* 2H-SnS2 [P-3m1], sheet, 4 layers: DFT-LDA VBM depth below vacuum 6.78 eV [experiment: SnS2 (P-3m1): ionisation energy = 6.44 eV (single crystal, 300 K, slight surface contamination, possible band bending, XPS)]